EI fragmentation of gaseous Al(OH) to Al⁺ (Al(OH) + e⁻ → Al⁺ + OH + 2e⁻) by CCSD(T)//ωB97X-D3(BJ) (remark: not checked against measurements) → thermochemical threshold at 0 K 11.59 eV
gas-phase dissociative electron attachment e⁻ + Hf(OEt) → Hf + OEt⁻ by r²SCAN-D4//ωB97X-D3(BJ) (remark: not checked against measurements; an atom's spin-orbit lowering may be too small) → thermochemical threshold at 0 K 3.61 eV
the gas-phase dissociative electron attachment e⁻ + BCl(OH)2 → B(OH)2 + Cl⁻ by ωB97M-V//ωB97X-D3(BJ) (remark: not checked against measurements) → thermochemical threshold at 0 K 1.71 eV
gas-phase dissociative ionization e⁻ + AlEt2Cl → AlEtCl⁺ + C2H5 + 2 e⁻ by PBE0-D3(BJ)//ωB97X-D3(BJ) (remark: not checked against measurements) → thermochemical threshold at 0 K 10.00 eV
gas-phase negative ion formation via e⁻ + TaH2F → TaHF + H⁻ by B2GP-PLYP-D3(BJ)//ωB97X-D3(BJ) (remark: not checked against measurements; a ground state's spin is unsure) → thermochemical threshold at 0 K 2.77 eV
the gas-phase dissociative electron attachment e⁻ + GaOBr → GaBr⁻ + O by r²SCAN-D4//ωB97X-D3(BJ) (remark: not checked against measurements) → thermochemical threshold at 0 K 2.87 eV
the gas-phase dissociative electron attachment e⁻ + AsHMe → AsH + CH3⁻ by r²SCAN-D4//ωB97X-D3(BJ) (remark: not checked against measurements) → thermochemical threshold at 0 K 2.50 eV
gas-phase negative ion formation via e⁻ + SiH3(SH) → SiH2(SH) + H⁻ by PBE0-D3(BJ)//ωB97X-D3(BJ) (remark: not checked against measurements) → thermochemical threshold at 0 K 3.02 eV
gas-phase dissociative electron attachment e⁻ + Si(vinyl)F3 → Si(vinyl)F2 + F⁻ by ωB97M-V//ωB97X-D3(BJ) (remark: not checked against measurements) → thermochemical threshold at 0 K 3.70 eV
the gas-phase dissociative ionization e⁻ + Mo(NtBu)2Br2 → Mo(NtBu)2Br⁺ + Br + 2 e⁻ by PBE0-D3(BJ)//ωB97X-D3(BJ) (remark: not checked against measurements) → thermochemical threshold at 0 K 10.81 eV
dissociative electron ionisation of isolated TaO(OH)2 (products: TaO(OH), OH⁺, 2 e⁻) by ωB97M-V//ωB97X-D3(BJ) (remark: not checked against measurements; spin-contaminated) → thermochemical threshold at 0 K 18.49 eV
the gas-phase ion-pair formation e⁻ + Sn(GeH3)Cl3 → SnCl3⁻ + GeH3⁺ + e⁻ by r²SCAN-D4//ωB97X-D3(BJ) (remark: not checked against measurements) → thermochemical threshold at 0 K 6.65 eV